Calculated properties

Y2AlSi2 (Immm), +1% biaxial strain in the (001) plane, other dimensions held by HISS → minimum optical phonon frequency ω$_{min}$ at the Γ point (imaginary modes negative) 144.9 cm^-1
HfCo$_3$B (Pm-3m, No. 221) by DFT-r2SCAN → minimum optical phonon frequency ω$_{min}$ at the Γ point (imaginary modes negative) 129.3 cm^-1